Simulation summary

[r²SCAN] Zn₂InPN₄ (Pmn2₁), (120) slab, Zn termination above N, In (out of InN), N (out of InN) and ZnPN₂: outer atoms move out from slab middle (Zn) = -0.25 Å
[r2SCAN+U] AgNiF₅ (C2/c), (010) slab, a half-occupied layer of F termination above 3 F: outer atoms move out from slab middle (F) = 0.02 Å
[r2SCAN+U] Ca₂VO₄ (Pbam), (201) slab, Ca termination above O: outer atoms move out from slab middle (Ca) = -0.08 Å
[r²SCAN] Fe₂Al₃ (I4/mmm), (001) slab, Al termination above Fe: outer atoms move out from slab middle (Al) = -0.04 Å